Simulation summary

C10H6Br4Cl2CuN2 in C2/c was studied in r2SCAN+rVV10, where its energy of formation equals -0.1 eV/atom.
AlIn2KCl6 in P-3m1 was studied in r2SCAN+rVV10, where its energy of formation equals -1.6 eV/atom.
Hf3Pt3Sb4 in I-43d was studied in r²SCAN, where its energy of formation equals -0.8 eV/atom.
Within r2SCAN+rVV10, AgTl2GeCl5 in Cmc21 is found to have an energy of formation of -1.0 eV/atom.
Within r²SCAN, AuPd8La3 in R3m is found to have an energy of formation of -0.8 eV/atom.
VHf2Ba3O9 in C2/m was studied in r2SCAN+U, where its energy of formation equals -3.4 eV/atom.
Sn3GaSr in C2/m was studied in r²SCAN, where its energy of formation equals -0.3 eV/atom.
FeCuK2Cl6 in Fm-3m was studied in r2SCAN+U, where its energy of formation equals -1.5 eV/atom.
Nb3Mo3Si2 in R32 was studied in r²SCAN, where its energy of formation equals -0.4 eV/atom.
Within r2SCAN+rVV10, Ca2PoI2 in P-3m1 is found to have an energy of formation of -1.8 eV/atom.
Within r2SCAN+U+rVV10, MoCs2SCl5 in I4mm is found to have an energy of formation of -1.6 eV/atom.
ZnPt2La2 in P4/mbm was studied in r²SCAN, where its energy of formation equals -1.0 eV/atom.
Within r²SCAN, γ2-Al8Mn5 in R3m is found to have an energy of formation of -0.2 eV/atom. As measured, it has a formation enthalpy of -40.8 kcal/mol (298 K).
Within r²SCAN, CuRhTa in Ama2 is found to have an energy of formation of -0.3 eV/atom.
ScTbGe in I4/mmm was studied in r²SCAN, where its energy of formation equals -0.8 eV/atom.
IrY4Ge8 in Pmm2 was studied in r²SCAN, where its energy of formation equals -0.7 eV/atom.
IrRhSrB2 in I-4m2 was studied in r²SCAN, where its energy of formation equals -0.6 eV/atom.
YNi3Zn2 in Cmmm was studied in r²SCAN, where its energy of formation equals -0.4 eV/atom.
Pd4Hf3P4 in Pm was studied in r²SCAN, where its energy of formation equals -1.0 eV/atom.
Rh4YB in P6/mmm was studied in r²SCAN, where its energy of formation equals -0.6 eV/atom.
CuY2Si2 in C2/m was studied in r²SCAN, where its energy of formation equals -0.8 eV/atom.
ScZrFeCo in F-43m was studied in r²SCAN, where its energy of formation equals -0.2 eV/atom.
Within r²SCAN, Na6ZnCl8 in Fm-3m is found to have an energy of formation of -1.9 eV/atom.
CuTbB5O10 in Ibam was studied in r2SCAN+U, where its energy of formation equals -2.7 eV/atom.
Within r²SCAN, Ga5Mo in R-3c is found to have an energy of formation of 0.0 eV/atom.
AgCu2PdF8 in C2/m was studied in r²SCAN, where its energy of formation equals -1.6 eV/atom.
Within r²SCAN, SnSc4SiC2 in P-6m2 is found to have an energy of formation of -0.7 eV/atom.
Cs3HICl in P21/m was studied in r2SCAN+rVV10, where its energy of formation equals -1.4 eV/atom.
Within r²SCAN, ordered Sr0.5Ca0.5F in R-3m is found to have an energy of formation of -3.1 eV/atom.
Within r²SCAN, Ir8Ru in I4/mmm is found to have an energy of formation of 0.0 eV/atom.
AlZn2Rh in I4/mmm was studied in r²SCAN, where its energy of formation equals -0.5 eV/atom.
Within r²SCAN, RuHoB4 in Pbam is found to have an energy of formation of -0.7 eV/atom.